Computed values

With MS-B86bl, we obtain for WAl2 (space group Cmcm) a formation energy per atom of -0.1 eV per atom.

Calculations on Sr2PdPt (space group R3m) with vdW-DF-cx yield a volume of 32 Å³/atom.

Calculations on Ga4AlP2BiSb2 (space group Cm) with HSE12s yield a volume of 26 Å³/atom.

Calculations on HfSi3C4 (space group P-4m2) (lattice parameters set to TiSi3C4 values) with PBEsol (remark: doubtful) yield a ⟨ε_∞⟩ of 9.753 and an orientationally averaged refractive index in the long-wavelength limit of 3.123.

With r2SCAN, we obtain for RbKNb2O6 (space group I4mm) (remark: doubtful) a hole conductivity effective mass (directional harmonic mean) of 1.506 m0.

With r2SCAN, we obtain for TaNbV3 (space group Cm) (pressure: 3 GPa) a DOS within ~0.2 eV of E_F of 1.447 states/eV per atom.

With r2SCAN-L, we obtain for ThSi2-type YSi2 (space group I41/amd) (+0.5% biaxial strain in the (001) plane) a DOS within ~0.2 eV of E_F of 0.424 states/eV per atom, a strain energy of 0.220 meV per atom and an average in-plane stress (tensile positive) of 0.457 GPa.

Calculations on Na3InCl6 (space group R-3) with PBEsol yield a polycrystalline shear modulus in the Voigt-Reuss-Hill approximation of 9.72 GPa, an isotropic Young's modulus in the Voigt–Reuss–Hill (VRH) scheme of 25.45 GPa, a c11 of 32.81 GPa, a c12 of 15.52 GPa, a c13 of 16.92 GPa and a c33 of 36.68 GPa.

With PBEsol, we obtain for LaPbO2Cl (space group I4mm) (remark: without LO-TO splitting) a top zone-centre optical mode of 437 1/cm.

With OFR2, we obtain for Ba2ScHfO6 (space group Fm-3m) a calculated bandgap of 0.0 eV.

With TASK, we obtain for Mg2CuInSe4 (space group I-42m) a calculated bandgap of 1.7 eV.

Calculations on Ga4P3Bi (space group R3m) with PBEsol yield a volume of 23 Å³/atom.